[r²SCAN+U] BeO40Ti16V7 (P1): net moment = 0.05 μB/atom
[r²SCAN+rVV10] S3SbV (R-3): energy of formation = -0.68 eV/atom
[r²SCANh] Au2Cl4Mg (P2/m): computed least direct gap = 4.13 eV, density = 4.70 g/cm³, energy above competing phases = 76 meV/atom
[DFT-HSE06] CuPt-ordered In2AsP (R3m): computed least direct gap = 0.77 eV, computed band gap with spin-orbit coupling = 0.67 eV